Simulation summary

neptunium sulfide (NpS₂) (space group P4/nmm, tetragonal), (001)-oriented surface, 14.9 Å thick by DFT (r2SCAN) → magnetic moment per atom 1.26 μB/atom
manganese platinum fluoride (MnPtF₆) (space group R-3, rhombohedral), (10-10)-oriented surface, 7.6 Å thick by mTASK (remark: not the ground state) → magnetic moment per atom 0.53 μB/atom